hydroxylated m-HfO2(-111) with 2.3 terminal and 2.3 bridging OH groups per nm², gain peak (mostly the C-H stretch of CH bonded to two C; the higher in wavenumber of 2 such) in the infrared difference spectrum (after less before, reacting groups only, field normal to the surface, 20 cm-1 line width) of the step OH* + aniline → NHPh* + H2O, 1.3 nm² cell by r²SCAN+rVV10 (remark: such values missed their lab check in r2SCAN+rVV10; the product may have lower forms) => harmonic frequency 3182 cm-1
Si(110) slab with H atoms on the remaining surface sites, band of the Si-H stretch of SiH bonded to three Si (3 modes per cell) at the reacting site before the step Cl* + H* → HCl(g) (at two bonded surface atoms (Si-Cl and Si-H)), 1.3 nm² cell by r²SCAN+rVV10 => intensity-weighted mean harmonic frequency 2165 cm-1, anharmonic wavenumber estimated from a Morse potential 2086 cm-1, harmonic frequency with H replaced by D 1557 cm-1